Relaxed structures from a DFT study of one N atom on free-standing monolayer 1H-WS2 with one S vacancy in the upper face

They can include metastable forms, forms that only their symmetry keeps from distorting, and reference structures, such as a clean host or a free molecule. Many lattices were held, and may come from another functional. Learned potentials proposed many of the starting structures, and made any amorphous part.

A sheet (1 N, 53 S and 27 W atoms, net moment 3 μB), relaxed in r2SCAN+rVV10:
81
Lattice="14.2861 8.2481 0 -14.2861 8.2481 0 0 0 17" pbc="T T F"
S -0.001 0.022 6.097
S -4.765 2.773 6.243
S -1.601 2.752 6.193
S 1.599 2.751 6.195
S 4.763 2.772 6.244
S -9.525 5.52 6.236
S -3.177 5.515 6.247
S -0.001 5.521 6.231
S 3.175 5.515 6.247
S 9.523 5.521 6.234
S -11.124 8.29 6.197
S -7.941 8.273 6.248
S 7.939 8.273 6.247
S 11.12 8.29 6.193
S -3.17 11.02 6.248
S -0.001 11.018 6.245
S 3.168 11.02 6.249
S -1.566 13.769 6.196
S 1.564 13.769 6.198
S -6.35 5.521 6.252
S 6.348 5.521 6.252
S -4.763 8.269 6.258
S -1.59 8.27 6.252
S 1.588 8.27 6.252
S 4.761 8.269 6.258
S -6.35 11.018 6.253
S 6.348 11.018 6.253
W -1.519 0.898 7.704
W 1.514 0.898 7.708
W -0.001 14.768 7.708
W -6.348 3.687 7.809
W -3.165 3.668 7.794
W -0.001 3.652 7.757
W 3.163 3.669 7.794
W 6.347 3.687 7.81
W -7.947 6.44 7.805
W -4.76 6.431 7.814
W -1.586 6.427 7.802
W 1.584 6.427 7.802
W 4.759 6.432 7.813
W 7.946 6.44 7.804
W -11.143 6.455 7.762
W 11.142 6.456 7.76
W -9.546 9.187 7.796
W -6.356 9.186 7.814
W -3.173 9.19 7.814
W -0.001 9.188 7.81
W 3.171 9.19 7.814
W 6.354 9.186 7.814
W 9.545 9.188 7.794
W -4.755 11.942 7.805
W 4.753 11.942 7.805
W -1.577 11.955 7.795
W 1.574 11.955 7.796
S -1.538 2.684 9.311
S 1.537 2.688 9.311
S -9.561 5.54 9.347
S -0.002 5.478 9.343
S 9.56 5.541 9.346
S -11.211 8.272 9.314
S 11.208 8.272 9.311
S -1.539 13.855 9.314
S 1.536 13.855 9.314
S -4.747 2.763 9.361
S 4.746 2.763 9.362
S -6.357 5.52 9.368
S -3.163 5.498 9.363
S 3.161 5.499 9.364
S 6.356 5.522 9.368
S -7.961 8.27 9.365
S -4.762 8.268 9.373
S -1.585 8.262 9.367
S 1.583 8.262 9.367
S 4.761 8.269 9.373
S 7.961 8.271 9.363
S -6.346 11.024 9.368
S -3.162 11.039 9.365
S -0.002 11.037 9.362
S 3.16 11.039 9.365
S 6.345 11.025 9.368
N -0.005 0.039 10.903

A sheet (1 N, 53 S and 27 W atoms, net moment 1 μB), relaxed in r2SCAN+rVV10:
81
Lattice="14.2861 8.2481 0 -14.2861 8.2481 0 0 0 17" pbc="T T F"
N -14.21 8.291 6.133
S -1.605 2.735 7.688
S 1.598 2.736 7.687
S 4.761 2.749 7.738
S -6.35 5.499 7.745
S -3.179 5.496 7.742
S -0.003 5.498 7.729
S 3.175 5.495 7.739
S 6.348 5.499 7.744
S 9.526 5.501 7.73
S -1.59 8.247 7.746
S 1.586 8.247 7.745
S 14.261 8.233 7.67
S -11.118 8.264 7.687
S -7.939 8.251 7.739
S 7.937 8.252 7.741
S 11.118 8.274 7.696
S -6.35 10.997 7.745
S -3.171 10.997 7.742
S -0.002 10.993 7.742
S 3.169 10.995 7.741
S 6.347 10.996 7.746
S 9.519 10.998 7.741
S -1.562 13.74 7.697
S 1.566 13.739 7.688
S 4.76 13.745 7.729
S -4.764 8.248 7.752
S 4.761 8.247 7.751
W -1.543 0.912 9.221
W 1.536 0.888 9.198
W 0.018 14.704 9.222
W -0.005 3.629 9.257
W 3.159 3.65 9.288
W -6.351 3.665 9.304
W -3.166 3.652 9.292
W 6.346 3.664 9.302
W -7.946 6.419 9.297
W -4.763 6.411 9.307
W -1.589 6.406 9.298
W 1.585 6.405 9.297
W 4.758 6.409 9.306
W 7.943 6.419 9.297
W 11.143 6.434 9.259
W -9.545 9.16 9.288
W -6.356 9.165 9.307
W -3.174 9.168 9.308
W -0.002 9.164 9.305
W 3.17 9.166 9.307
W 6.352 9.164 9.307
W 9.539 9.164 9.294
W -4.756 11.919 9.298
W -1.581 11.928 9.295
W 1.579 11.928 9.292
W 4.754 11.917 9.298
W 3.141 14.678 9.256
S -1.546 2.689 10.824
S 1.54 2.671 10.812
S -9.559 5.519 10.838
S -0.001 5.458 10.838
S 9.558 5.519 10.839
S -11.204 8.247 10.812
S 11.19 8.245 10.818
S -1.552 13.817 10.819
S 1.556 13.814 10.824
S -4.752 2.743 10.858
S 4.744 2.74 10.853
S -6.359 5.5 10.862
S -3.168 5.482 10.86
S 3.162 5.478 10.858
S 6.355 5.498 10.861
S -7.961 8.248 10.858
S -4.765 8.248 10.867
S -1.587 8.24 10.864
S 1.583 8.239 10.862
S 4.76 8.246 10.866
S 7.954 8.247 10.86
S -6.348 11.004 10.862
S -3.167 11.014 10.861
S -0.001 11.01 10.858
S 3.164 11.011 10.859
S 6.343 11.002 10.862

A sheet (1 N, 53 S and 27 W atoms, net moment 1 μB), relaxed in r2SCAN+rVV10:
81
Lattice="14.2861 8.2481 0 -14.2861 8.2481 0 0 0 17" pbc="T T F"
N -0.002 15.556 6.452
S -1.63 2.82 7.348
S -11.104 8.273 7.33
S 11.099 8.272 7.331
S -1.686 13.611 7.263
S 1.685 13.605 7.259
S -4.767 2.76 7.415
S 1.625 2.811 7.353
S 4.764 2.759 7.418
S -9.489 5.481 7.367
S -6.344 5.497 7.416
S -3.189 5.516 7.421
S -0.002 5.523 7.41
S 3.186 5.512 7.423
S 6.343 5.495 7.419
S 9.489 5.482 7.371
S -4.776 8.24 7.425
S -1.597 8.238 7.417
S 1.595 8.236 7.416
S 4.774 8.236 7.425
S 7.935 8.249 7.403
S -7.937 8.251 7.404
S -3.21 10.949 7.388
S -0.001 10.947 7.376
S 3.209 10.945 7.386
S -6.366 10.988 7.412
S 6.365 10.986 7.409
S -0.005 0.152 7.523
W 0.007 14.557 8.62
W -1.61 1.011 8.871
W 1.602 0.997 8.876
W -0.004 3.665 8.937
W 9.538 9.158 8.948
W -1.609 11.887 8.911
W 1.61 11.884 8.91
W 4.766 11.903 8.95
W -3.157 14.66 8.861
W 3.156 14.659 8.858
W -6.35 3.665 8.977
W -3.175 3.682 8.976
W 3.171 3.678 8.979
W 6.347 3.664 8.98
W -7.943 6.415 8.959
W -4.772 6.415 8.988
W -1.596 6.417 8.98
W 1.592 6.416 8.98
W 4.769 6.412 8.989
W 7.942 6.415 8.961
W -9.541 9.157 8.95
W -6.363 9.162 8.98
W -3.184 9.155 8.979
W -0.001 9.152 8.967
W 3.183 9.152 8.978
W 6.361 9.161 8.978
W -4.767 11.906 8.953
S -1.507 13.816 10.359
S 1.513 13.812 10.36
S -1.55 2.738 10.518
S 1.543 2.732 10.517
S -6.37 5.498 10.538
S -3.179 5.5 10.547
S -0.002 5.483 10.522
S 3.175 5.498 10.548
S 6.368 5.498 10.54
S -11.206 8.225 10.459
S -7.967 8.242 10.526
S -1.588 8.249 10.54
S 1.586 8.249 10.54
S 4.774 8.249 10.545
S 7.966 8.243 10.526
S 11.204 8.232 10.457
S -4.775 8.251 10.546
S -9.535 10.98 10.53
S -6.345 11.002 10.534
S -3.17 11.011 10.516
S 0 11.017 10.489
S 3.17 11.008 10.514
S 6.344 11.001 10.531
S 9.531 10.982 10.527
S -4.713 13.764 10.479
S 4.712 13.762 10.476

A sheet (1 N, 53 S and 27 W atoms, net moment 1 μB), relaxed in r2SCAN+rVV10:
81
Lattice="14.2861 8.2481 0 -14.2861 8.2481 0 0 0 17" pbc="T T F"
N -0.65 14.168 6.616
S -2.084 13.486 6.797
S 0.082 0.124 6.98
S -1.593 2.754 7.137
S 11.105 8.271 7.105
S 0.004 10.991 7.145
S 1.759 13.768 7.113
S -4.766 2.76 7.209
S 1.636 2.764 7.169
S -9.46 5.507 7.223
S -3.177 5.497 7.225
S 0.007 5.508 7.2
S 3.184 5.5 7.237
S 9.403 5.478 7.177
S -1.599 8.237 7.215
S 1.599 8.245 7.209
S 4.769 8.246 7.238
S -11.067 8.293 7.184
S 7.924 8.252 7.22
S -3.253 10.91 7.186
S 3.209 10.994 7.195
S 6.364 10.999 7.234
S 4.774 2.756 7.253
S -6.336 5.5 7.253
S 6.32 5.494 7.251
S -4.783 8.226 7.256
S -7.929 8.253 7.263
S -6.381 10.979 7.252
W 0.088 14.788 8.479
W -1.495 0.869 8.599
W 11.061 6.421 8.642
W 1.539 0.905 8.665
W 0.01 3.637 8.72
W -11.075 6.448 8.739
W 0.002 9.179 8.744
W 9.554 9.165 8.741
W -1.628 11.892 8.66
W 1.585 11.947 8.691
W -3.155 3.642 8.757
W -6.335 3.66 8.797
W 3.174 3.661 8.794
W 6.341 3.669 8.821
W -7.92 6.418 8.817
W -4.748 6.4 8.813
W -1.579 6.404 8.774
W 1.585 6.415 8.778
W 4.752 6.421 8.81
W 7.918 6.421 8.789
W -3.184 9.147 8.792
W -9.529 9.177 8.809
W -6.353 9.158 8.826
W 3.175 9.177 8.775
W 6.357 9.169 8.795
W -4.776 11.912 8.771
W 4.772 11.923 8.781
S -1.497 13.857 10.042
S -1.524 2.627 10.245
S 11.237 8.226 10.215
S 1.523 13.844 10.194
S 1.533 2.673 10.29
S -9.54 5.508 10.344
S -3.139 5.459 10.344
S 0.002 5.455 10.315
S 9.564 5.523 10.301
S -11.212 8.257 10.303
S -1.563 8.251 10.329
S 1.575 8.266 10.324
S 7.978 8.262 10.335
S -3.147 11.029 10.307
S 3.137 11.04 10.304
S 9.563 10.971 10.329
S -0.017 11.053 10.255
S 4.745 2.753 10.377
S -6.333 5.483 10.374
S 3.151 5.497 10.358
S 6.347 5.514 10.373
S -7.951 8.249 10.384
S -4.748 8.238 10.377
S 4.754 8.269 10.355
S -6.337 11.009 10.368
S 6.351 11.001 10.353

A sheet (1 N, 53 S and 27 W atoms, net moment 3 μB), relaxed in r2SCAN+rVV10:
81
Lattice="14.2861 8.2481 0 -14.2861 8.2481 0 0 0 17" pbc="T T F"
N -0.002 1.885 5.508
S -0.001 16.492 8.218
S -1.602 2.73 8.317
S 1.599 2.728 8.316
S -11.124 8.267 8.314
S 11.122 8.266 8.315
S -1.565 13.745 8.317
S 1.563 13.745 8.316
S 4.763 2.749 8.364
S -6.351 5.499 8.371
S -3.178 5.492 8.367
S -0.001 5.497 8.352
S 3.176 5.491 8.367
S 6.348 5.498 8.372
S 9.523 5.497 8.353
S -4.763 8.247 8.378
S -1.59 8.247 8.372
S 1.587 8.247 8.372
S 4.761 8.247 8.378
S -7.942 8.251 8.367
S 7.94 8.251 8.366
S -6.35 10.996 8.372
S -3.169 10.998 8.368
S -0.001 10.993 8.365
S 3.167 10.998 8.368
S 6.347 10.995 8.371
S 9.52 10.998 8.364
S 4.761 13.745 8.353
W -1.517 0.874 9.826
W 1.516 0.874 9.826
W 0 14.743 9.829
W -3.166 3.645 9.915
W -0.001 3.628 9.878
W 3.164 3.645 9.916
W 6.347 3.664 9.93
W -7.948 6.418 9.923
W -4.761 6.409 9.933
W -1.587 6.404 9.923
W 1.585 6.403 9.923
W 4.759 6.409 9.933
W 7.946 6.418 9.923
W 11.142 6.432 9.879
W -9.548 9.164 9.914
W -6.356 9.164 9.933
W -3.173 9.168 9.934
W -0.001 9.165 9.93
W 3.171 9.168 9.934
W 6.354 9.164 9.933
W 9.545 9.164 9.914
W -4.755 11.919 9.924
W -1.576 11.931 9.916
W 1.574 11.931 9.916
W 4.753 11.919 9.923
W 7.936 11.912 9.929
W 3.142 14.68 9.879
S -1.539 2.663 11.433
S 1.537 2.662 11.432
S -11.211 8.247 11.432
S 11.21 8.247 11.432
S -1.539 13.831 11.434
S 1.538 13.831 11.434
S 4.747 2.74 11.482
S -6.359 5.499 11.487
S -3.165 5.476 11.484
S -0.001 5.455 11.464
S 3.163 5.476 11.484
S 6.356 5.499 11.488
S 9.56 5.519 11.465
S -7.963 8.248 11.483
S -4.763 8.247 11.492
S -1.586 8.239 11.488
S 1.584 8.239 11.488
S 4.761 8.247 11.492
S 7.961 8.249 11.483
S -6.345 11.002 11.488
S -3.162 11.017 11.485
S -0.001 11.012 11.483
S 3.16 11.017 11.484
S 6.343 11.002 11.487
S 9.537 10.988 11.482
S 4.724 13.767 11.464

A sheet (1 N, 53 S and 27 W atoms, net moment 1 μB), relaxed in r2SCAN+rVV10:
81
Lattice="14.2861 8.2481 0 -14.2861 8.2481 0 0 0 17" pbc="T T F"
S -0.002 0 6.83
S -4.762 2.748 7.04
S 4.76 2.749 7.04
S -1.592 2.753 7.014
S 1.589 2.753 7.014
S -9.513 5.491 7.032
S -6.344 5.497 7.048
S -3.174 5.502 7.045
S -0.001 5.512 7.032
S 3.173 5.503 7.045
S 6.342 5.497 7.048
S 9.511 5.491 7.032
S -11.108 8.249 7.014
S -7.935 8.245 7.045
S 7.933 8.245 7.045
S 11.105 8.248 7.014
S -1.59 8.254 7.048
S 1.588 8.254 7.048
S -6.355 10.993 7.048
S -3.18 10.996 7.045
S -0.001 10.998 7.04
S 3.178 10.996 7.045
S 6.353 10.992 7.048
S -1.591 13.742 7.014
S 1.588 13.742 7.014
S -4.763 8.248 7.052
S 4.761 8.248 7.052
W -1.515 0.874 8.527
W 1.511 0.873 8.527
W -0.001 14.749 8.527
W -6.343 3.662 8.606
W -3.167 3.659 8.591
W -0.001 3.664 8.574
W 3.165 3.659 8.591
W 6.341 3.662 8.606
W -11.114 6.416 8.574
W -7.938 6.412 8.603
W -4.76 6.413 8.609
W -1.585 6.416 8.603
W 1.583 6.416 8.603
W 4.758 6.413 8.61
W 7.936 6.412 8.603
W 11.112 6.416 8.574
W -9.536 9.16 8.591
W -6.354 9.162 8.61
W -3.176 9.168 8.61
W -0.001 9.172 8.606
W 3.174 9.168 8.61
W 6.352 9.162 8.61
W 9.534 9.16 8.592
W -4.765 11.915 8.603
W -1.587 11.925 8.591
W 1.585 11.924 8.591
W 4.763 11.915 8.603
N -0.001 0 9.525
S -1.559 2.698 10.121
S 1.557 2.698 10.121
S -11.172 8.248 10.121
S 11.169 8.248 10.121
S -1.559 13.798 10.121
S 1.557 13.797 10.121
S -4.746 2.739 10.156
S 4.744 2.739 10.156
S -9.537 5.505 10.154
S -6.35 5.495 10.166
S -3.166 5.487 10.161
S -0.001 5.485 10.154
S 3.163 5.487 10.162
S 6.348 5.495 10.167
S 9.535 5.505 10.154
S -7.953 8.245 10.161
S -4.763 8.248 10.17
S -1.586 8.25 10.166
S 1.584 8.25 10.166
S 4.761 8.248 10.17
S 7.951 8.245 10.162
S -6.354 10.998 10.166
S -3.171 11.012 10.162
S -0.001 11.016 10.156
S 3.168 11.012 10.162
S 6.352 10.998 10.166

A sheet (1 N, 53 S and 27 W atoms, net moment 1 μB), relaxed in r2SCAN+rVV10:
81
Lattice="14.2861 8.2481 0 -14.2861 8.2481 0 0 0 17" pbc="T T F"
S 14.268 8.256 6.257
S -4.753 2.743 7.617
S -1.571 2.697 7.585
S 1.581 2.685 7.601
S 4.755 2.744 7.625
S -9.538 5.506 7.615
S -6.351 5.499 7.622
S -3.17 5.483 7.619
S 0.004 5.484 7.616
S 3.172 5.479 7.626
S 6.351 5.496 7.625
S -4.761 8.248 7.629
S -1.586 8.246 7.625
S 1.588 8.245 7.626
S 4.762 8.246 7.628
S 7.952 8.249 7.619
S -11.174 8.269 7.601
S -7.954 8.253 7.624
S 11.163 8.258 7.585
S -6.348 10.996 7.626
S -3.16 11.008 7.626
S 0 11.005 7.625
S 3.161 11.009 7.623
S 6.348 10.997 7.622
S -4.748 13.749 7.616
S -1.536 13.783 7.601
S 1.538 13.789 7.601
N -14.251 8.227 7.923
W -1.477 0.851 9.116
W 1.479 0.863 9.149
W -0.009 14.782 9.149
W -3.153 3.636 9.17
W 0.004 3.62 9.154
W 3.158 3.635 9.182
W -6.345 3.662 9.177
W -11.148 6.435 9.158
W -7.949 6.417 9.177
W -4.757 6.406 9.182
W -1.584 6.401 9.178
W 1.586 6.402 9.181
W 4.759 6.407 9.185
W 7.95 6.418 9.177
W -9.558 9.163 9.179
W -6.357 9.162 9.185
W -3.17 9.17 9.185
W 0.001 9.167 9.184
W 3.172 9.171 9.184
W 6.359 9.163 9.181
W 9.56 9.159 9.17
W -7.939 11.91 9.184
W -4.752 11.92 9.181
W -1.571 11.942 9.182
W 1.571 11.942 9.179
W 4.753 11.922 9.177
W -3.134 14.681 9.154
S -4.744 2.738 10.731
S -1.541 2.655 10.704
S 1.541 2.671 10.725
S -9.553 5.514 10.727
S -6.354 5.496 10.736
S -3.163 5.471 10.734
S -0.001 5.46 10.726
S 3.165 5.476 10.741
S 6.357 5.499 10.74
S 9.556 5.517 10.726
S -11.202 8.248 10.719
S -7.962 8.247 10.738
S -4.762 8.244 10.74
S -1.585 8.239 10.74
S 1.587 8.242 10.741
S 4.765 8.248 10.74
S 7.966 8.25 10.734
S 11.215 8.253 10.704
S -9.536 10.987 10.743
S -6.345 10.999 10.741
S -3.161 11.015 10.741
S 0.002 11.011 10.742
S 3.162 11.017 10.738
S 6.348 11.001 10.736
S -1.544 13.824 10.725
S 1.541 13.823 10.718
